Simulation summary

LiNbS₃ (C2/m, #12), at 16 GPa
functional: DFT-PBEsol
DOS near E_F (about ±0.2 eV): 0.217 states/eV per atom
enthalpy difference with respect to the R3̄c structure: -198.6 meV per atom

NaLiNb2O6 (R3), +3% biaxial strain in the (11-20) plane, other dimensions held
functional: PET-OMat-S (machine-learned potential)
strain-induced change in total energy: 9.200 meV per atom
average of the two in-plane principal stresses (tension taken as positive): 3.150 GPa